DFT results

Compound & Symmetry & System & Functional & Remark & Result & experimental value \\
\hline
Cd9Te7Se2 & F222 & - & r2SCAN+rVV10 & - & bulk modulus B 45 GPa & - \\
HfGeO4 & I4_1md & (100) surface & DFT-r2SCAN & - & surface formation energy 0.9 J/m² & - \\
Fe4ZrSi2 & P4_2/mnm & nonmagnetic calculation & DFT-r2SCAN & - & average volume per atom 12 Å3/atom & - \\
GaHf4C3 & R-3m & - & DFT-r2SCAN & - & modulus of elasticity in shear 137 GPa; E 328 GPa & - \\
HgW2Se2S2 & P-3m1 & elements: metals & DFT-r2SCAN & - & lowest antisite pair formation energy 9.38 eV & - \\
NaAgMgSnO4 & P21/c & (101) surface & r2SCAN+rVV10 & - & valence band maximum below the vacuum level 5.0 eV & - \\
SnF3 & R-3 & - & DFT-r2SCAN & - & hydrogenic donor ionization energy ED 146.4 meV; hydrogenic donor radius 5.2 Å; static relative permittivity εr screening a point charge 11.5 & - \\
Sn6Nb5Se16 & C2 & - & r2SCAN+rVV10 & - & average volume per atom 24 Å3/atom & - \\
NH4Mo6S12·3NH3 & P1 & (001) surface & r2SCAN+rVV10 & - & surface formation energy 0.2 J/m² & - \\
Li2ZnSe2 & Pmn21 & (100) surface & r2SCAN+rVV10 & - & surface formation energy 0.6 J/m² & - \\
SnIr8Si13S11 & P1 & - & DFT-r2SCAN & - & modulus of elasticity in shear 90 GPa; E 224 GPa & - \\
ZrMgSb & P4/nmm & - & r2SCAN+rVV10 & - & magnetic moment per atom 0.0 μB/atom & - \\
In3Pt2Cs & P-3m1 & - & r2SCAN+rVV10 & - & E_surf for the lowest-energy termination of the most easily formed face 0.13 J/m²; work function of the most stable termination of the lowest-energy surface 2.40 eV & - \\
MnP-type NiSi & - & - & DFT-r2SCAN & - & modulus of elasticity in shear 93 GPa; E 239 GPa & NiSi (Pnma): Young's modulus 132 GPa (average in polycrystalline thin film) \\
MgSc2Se4 & P21/c & - & DFT-r2SCAN & - & bulk modulus B 56 GPa & - \\
HfCaN2 & P6_3/mmc & - & DFT-r2SCAN & - & average volume per atom 13 Å3/atom & - \\
EuHgSn2P2 & P-3m1 & - & r2SCAN+rVV10 & the magnetic order is undecided & largest atom-resolved magnetic moment 6.77 μ_B; μ_0M_s 0.53 T; unsigned degree of spin polarisation at EF 21 %; magnetic energy difference ΔE = E_other − EFM (lowest-energy other order) 0.0 meV per magnetic atom & - \\
Au2Ti3N2 & P-3m1 & - & DFT-r2SCAN & - & bulk modulus B 187 GPa & - \\
Hf7Mg4N12 & C2 & - & DFT-HSE06 & - & theoretical band gap 1.4 eV & - \\
TcBa4O6 & I4/mmm & - & DFT-HSE06 & - & theoretical smallest direct gap 3.04 eV; bandgap calculated with spin–orbit coupling (SOC) 2.73 eV & - \\
Sn & Ia-3 & - & DFT-PBEsol & - & formation energy 0.1 eV per atom & Sn (grey, Fd-3m): formation enthalpy -2 kJ/mol, or -0.021 eV/atom (298 K) \\
HgAg2GeS4 & Pc & - & r2SCANh & - & average volume per atom 23 Å3/atom & - \\
AlNaK2As2 & Ibam & - & DFT-HSE06 & - & theoretical smallest direct gap 2.17 eV & - \\
β-MoHg2O4 & - & - & r2SCAN+rVV10 & - & average volume per atom 17 Å3/atom & - \\
Ta2Te2O11 & C2/c & neutral O vacancy, O-rich & r2SCANh & - & energy of formation 2.5 eV & - \\
CsC8Te & P-1 & - & r2SCAN+rVV10 & - & modulus of elasticity in shear 48 GPa; E 117 GPa & - \\
AlZn3Mg12Se16 & R3m & (12-32) surface & DFT-r2SCAN & perhaps lowered by a distortion & surface formation energy 0.6 J/m² & - \\
Ni2Cu49Ge6 & R-3 & - & DFT-r2SCAN & - & average volume per atom 12 Å3/atom & - \\
ordered GeTe0.25Se0.75 & R3m & (20-25) surface & DFT-r2SCAN & - & surface formation energy 0.2 J/m² & - \\
AlBaGe & P-6m2 & (0001) surface & DFT-r2SCAN & - & surface formation energy 0.8 J/m² & - \\
Rh & - & - & DFT-r2SCAN & - & bulk modulus B 283 GPa & bulk modulus 270.4 GPa (298 K, isothermal) \\
Sb9Te & P-3m1 & - & r2SCAN+D4 & - & theoretical density 6.54 g cm⁻³; total DOS at the Fermi energy 0.211 per eV per atom & - \\